DFT results

crystal; case; method; remark; result
low-density a-InGaZnO4 (ρ = 4.75 g/cm³); "O atom (neighbours Zn at 1.84 Å (which has 4 O), Ga at 1.92 Å (4 O), In at 2.08 Å (5 O); 3.6 Å from the defect) at interstitial H (charge -1; as H on metal; nearest metals Ga at 1.7 Å, In at 2.0 Å, In at 2.4 Å, In at 3.2 Å and Ga at 3.4 Å)"; HSE06 ΔSCF on r2SCAN geometries; "not checked against measurements; a learned potential made the glass; usually not the lowest form at this charge; without the cell's charged background, about 0.2 eV higher per unit of positive charge"; EB(O 1s) − ⟨EB(O 1s, defect-free film)⟩ -0.48 eV
pristine GaAs (110) facet; "O atom (bonded to H and C; donating an H bond to O) of intact adsorbed acetylacetone (enol), adsorption density 0.74 nm⁻²"; r2SCAN ΔSCF on r2SCAN+rVV10 geometries; "not checked against measurements; less sure, as electrons probably drifted into a level that the hole pulls down"; "core-level O 1s binding-energy shift (relative to O bonded to H and C in gaseous Hacac) 0.05 eV; final-state (screening) part of the O 1s shift (relative to O bonded to H and C in gaseous Hacac) -1.69 eV"
SiO2 on Si(111); "O atom (bonded to 2 Si at 1.60 to 1.65 Å with an angle of 151°; 3.9 Å from the defect's centre; 0.9 Å into the amorphous SiO2 from the interface) at a Si dangling bond (backed by three Si, a centre of the Pb family) (charge 0; spin moment 1 μB; 0.8 Å into the Si from the interface) in a stack"; HSE06 ΔSCF; "atoms' shifts narrowly missed their lab check; one small model of the interface; the mean of any spin-split line"; ΔBE(O 1s) vs. the interior mean of defect-free amorphous SiO2 -0.91 eV
La-doped HfO2/SiO2 on Si(001); "O atom (bonded to 1 Si at 1.61 Å and 2 Hf at 2.10 to 2.55 Å; 1.0 Å into the amorphous HfO2 from the SiO2/HfO2 interface nearest the channel's upper face) in a stack"; PBEsol ΔSCF on HSE06 geometries; "atoms' shifts narrowly missed their lab check; one small model of the interface; includes this model's interface dipole"; "O 1s BE shift (vs. mean line inside the a-SiO2 on top of the channel) -1.05 eV; ΔE_init(O 1s) relative to the mean binding energy inside the a-SiO2 on the channel's upper face -0.38 eV; final-state term of ΔBE(O 1s) vs. avg. BE inside a-SiO2 on the channel's top side -0.67 eV"
amorphous HfO2 on an amorphous InGaZnO4 substrate; "O atom (bonded to 1 H at 0.97 Å, 1 Ga at 2.04 Å and 1 Hf at 2.27 Å; bonded to the added H; 0.4 Å into the amorphous InGaZnO4 from the interface) at interstitial H (charge +1; 0.5 Å into the amorphous HfO2 from the interface) in a stack"; PBEsol ΔSCF on HSE06 geometries; "atoms' shifts narrowly missed their lab check; one small model of the interface"; "ΔBE(O 1s) vs. the interior mean of defect-free amorphous InGaZnO4 1.64 eV; initial-state contribution to the O 1s core-level shift relative to the mean line position inside defect-free amorphous InGaZnO4 0.88 eV; final-state term in ΔEB(O 1s), taking the interior mean of the defect-free amorphous InGaZnO4 as zero 0.76 eV"
Al2O3/Al0.25Ga0.75N(0001) stack; "O atom (bonded to 3 Al at 1.78 to 2.00 Å; 6.4 Å from the defect's centre; 5.0 Å into the amorphous Al2O3 from the interface at the Ga face (0001) of Al0.25Ga0.75N) at an O vacancy (charge 0; 3.2 Å into the amorphous Al2O3 from the interface at the N face (000-1) of Al0.25Ga0.75N) in a stack"; HSE06 ΔSCF; "atoms' shifts narrowly missed their lab check; one small model of the interface; the glass has partly ordered"; ΔBE(O 1s) vs. the interior mean of defect-free amorphous Al2O3 -0.32 eV
α-beryllium monoxide; O-site vacancy complexed with a H interstitial defect (V_O–H_i), charge -1, atom: O with 4 Be at 1.58 to 1.70 Å, 2.0 Å from the defect; HSE06 ΔSCF on r2SCAN geometries; such values missed their lab check; O 1s core-level shift relative to the perfect crystal -1.15 eV
amorphous SiO2 capacitor with TaN(001) electrodes and 4.0 excess O atoms per nm²; "O atom (bonded to 2 Si at 1.59 to 1.61 Å with an angle of 144°; 4.7 Å into the amorphous SiO2 from the electrode's outer plane) in a stack"; LAK ΔSCF on r2SCAN geometries; "atoms' shifts narrowly missed their lab check; one small model of the interface; the shift's zero is unsure by a few tenths of an eV"; O 1s XPS chemical shift referenced to the average binding energy of amorphous SiO2 sites 3 to 5.5 Å from the metal -0.13 eV
α-cristobalite SiO2(101) with 4.9 single silanols per nm²; "O atom (in C9H24HfN3O3; bonded to 2 O) of the adsorbed product of the step O-Hf(NEtMe)3* + O3 → O-Hf(NEtMe)2(NMeCHMe-OOOH)* (earlier: Hf(NEtMe)4 binds at O-H and loses NEtMe as HNEtMe), coverage 0.61 per nm²"; r2SCAN ΔSCF on r2SCAN+rVV10 geometries; "not checked against measurements; the product may have lower forms; less sure, as electrons probably drifted into a level that the hole pulls down"; "core-level O 1s binding-energy shift (relative to O bonded to 2 O in gaseous O3) -7.33 eV; final-state (screening) part of the O 1s shift (relative to O bonded to 2 O in gaseous O3) -2.91 eV"
SiO2 on Si0.5Ge0.5(001) biaxially strained to the Si lattice constant; "O atom (bonded to 2 Si at 1.59 to 1.64 Å with an angle of 155°; 2.7 Å from the defect's centre; 0.3 Å into the amorphous SiO2 from the interface) at an O vacancy with added N (charge -1; 0.1 Å into the Si0.5Ge0.5 from the interface) in a stack"; PBEsol ΔSCF on HSE06 geometries; "atoms' shifts narrowly missed their lab check; one small model of the interface; the alloy is an ordered stand-in; includes a wider rearrangement of the stack; atoms move off their sites"; "ΔBE(O 1s) vs. the interior mean of defect-free amorphous SiO2 -1.53 eV; initial-state contribution to the O 1s core-level shift relative to the mean line position inside defect-free amorphous SiO2 -0.64 eV; final-state term in ΔEB(O 1s), taking the interior mean of the defect-free amorphous SiO2 as zero -0.89 eV"
amorphous InGaO_x (In/Ga = 1/1); "O atom (neighbours Ga at 1.79 Å (which has 4 O), Ga at 1.89 Å (3 O), Ga at 2.00 Å (5 O); 2.77 Å from the defect) at an O vacancy holding one H (charge +1; as H on metal; the missing O was bonded to 2 In and 2 Ga; nearest metals In at 2.2 Å, Ga at 2.4 Å, Ga at 2.4 Å, In at 2.8 Å and Ga at 3.4 Å)"; HSE06 ΔSCF on r2SCAN geometries; "not checked against measurements; a learned potential made the glass; without the cell's charged background, about 0.2 eV higher per unit of positive charge"; EB(O 1s) − ⟨EB(O 1s, defect-free film)⟩ 0.49 eV
CoSi2(111) without adsorbates, its outer trilayer consisting of one Co plane between two Si planes; O atom (bonded to C, and to Si of the surface) of intact adsorbed Mo(CO)6, adsorption density 0.91 nm⁻²; r2SCAN ΔSCF on r2SCAN+rVV10 geometries; "not checked against measurements; at best metastable, as a reacted form is lower"; "O 1s XPS chemical shift (work function of the adsorbate-free surface added) from O bound to C in gas-phase molybdenum hexacarbonyl -2.49 eV; initial-state part of the O 1s shift (relative to O bonded to C in gaseous hexacarbonylmolybdenum, after adding the adsorbate-free surface's work function) 0.17 eV; final-state (screening) part of the O 1s shift (relative to O bonded to C in gaseous hexacarbonylmolybdenum, after adding the adsorbate-free surface's work function) -2.66 eV"